With GGA-PBE, we obtain for Sc4AuTe2 (I4/mcm, No. 140) a net magnetization of 0.34 μB per atom.

With GGA-PBE, we obtain for YC4 (Pbam) a calculated band gap of 0.00 eV.

Calculations on FeAlO3 (R3c, No. 161) with r²SCAN yield a ρ of 4.72 g/cm3, an E_compound − E_competing phases of 39 meV per atom and a cohesive energy Ec of 5.82 eV atom⁻¹.

Calculations on CsY(CN2)2 (R-3m, No. 166) with r2SCAN+rVV10 yield a ΔEf of -0.77 eV atom⁻¹.

Calculations on Ca2IrN2 (I4/mmm, No. 139) with r²SCAN yield a ρ of 6.21 g/cm3 and a total density of states (TDOS) at EF of 0.44 per eV per atom.

With r2SCAN+U, we obtain for Cd2FeSbO6 (R3, No. 146) a ρ of 6.69 g/cm3 and an E_compound − E_competing phases of -3 meV per atom.

Calculations on lead (Im-3m, No. 229) with r²SCAN yield a ΔEf of 0.04 eV atom⁻¹.

Calculations on Ag2UCl6 (P321) with r2SCAN+rVV10 yield a calculated minimum vertical gap between the valence and conduction bands of 0.81 eV.